Simulation summary

Br1 Cu4 Se3 (space group Pmn2_1) was studied in r2SCAN meta-GGA, where its volume equals 20.9 Å3/atom.